First-principles data

Compound; Space group; Theory; Calculated direct bandgap Eg,dir (G0W0 with SOC) [eV]; Calculated difference between the direct and fundamental band gaps (G0W0+SOC) [eV]
ZnInAsTe; Pmn21; G0W0@r2SCAN (with r2SCAN's spin-orbit coupling added); 1.15; 0.00
Ag2S3 (silver sulfide); Fdd2, No. 43; G0W0@r2SCAN (with r2SCAN's spin-orbit coupling added); 2.08; 0.04
Zn3SeS2; Cc, No. 9; G0W0@r2SCAN (with r2SCAN's spin-orbit coupling added); 3.26; 0.00
calcite-type ZnCO3; -; G0W0@r2SCAN (with r2SCAN's spin-orbit coupling added); 7.88; 0.96
Ge3As2Te6; R-3m, No. 166; G0W0@r2SCAN (with r2SCAN's spin-orbit coupling added); 0.37; 0.03
MgCdSe2 (magnesium cadmium selenide); P-4m2, No. 115; G0W0@r2SCAN (with r2SCAN's spin-orbit coupling added); 2.48; 0.00
K6Si2O7; P21/c; G0W0@r2SCAN; 6.83; 0.00
AgHg2BSe4; I-4; G0W0@r2SCAN (with r2SCAN's spin-orbit coupling added); 0.39; 0.00
Sr5Nb4O15 (strontium niobium oxide); P-3c1, No. 165; G0W0@r2SCAN (with r2SCAN's spin-orbit coupling added); 4.78; 0.03
LiSbF4; P2_13, No. 198; G0W0@r2SCAN (with r2SCAN's spin-orbit coupling added); 8.60; 0.07
Mg5TeSe4; I-4m2, No. 119; G0W0@r2SCAN (with r2SCAN's spin-orbit coupling added); 3.66; 0.00
SrHg2Te3 (strontium mercury telluride); Cc, No. 9; G0W0@r2SCAN (with r2SCAN's spin-orbit coupling added); 1.11; 0.12
CdZn2Te3; Cc; G0W0@r2SCAN (with r2SCAN's spin-orbit coupling added); 2.00; 0.00
MgPbP2; I-42d; G0W0@r2SCAN (with r2SCAN's spin-orbit coupling added); 1.19; 0.00
brownmillerite In2Sr2O5; Ima2, No. 46; G0W0@r2SCAN (with r2SCAN's spin-orbit coupling added); 2.91; 0.00
V2O5; Pnma; G0W0@r2SCAN; 3.94; 0.16
Ag2SiO3; P212121; G0W0@r2SCAN (with r2SCAN's spin-orbit coupling added); 2.34; 0.00
LiAlSe2 (lithium aluminum selenide); I-42d, No. 122; G0W0@r2SCAN (with r2SCAN's spin-orbit coupling added); 4.81; 0.00
TlAsO3; R-3, No. 148; G0W0@r2SCAN (with r2SCAN's spin-orbit coupling added); 4.32; 0.00
SbSiTe3; R-3, No. 148; G0W0@r2SCAN (with r2SCAN's spin-orbit coupling added); 0.79; 0.00
Ti2SnO5 (titanium tin oxide); P2_1/m, No. 11; G0W0@r2SCAN (with r2SCAN's spin-orbit coupling added); 3.90; 0.62
RbIrS2 (rubidium iridium sulfide); R-3m, No. 166; G0W0@r2SCAN (with r2SCAN's spin-orbit coupling added); 2.34; 0.15
As16S17; P1, No. 1; G0W0@r2SCAN (with r2SCAN's spin-orbit coupling added); 3.08; 0.00
ScSbTe3; R3m, No. 160; G0W0@r2SCAN (with r2SCAN's spin-orbit coupling added); 0.50; 0.00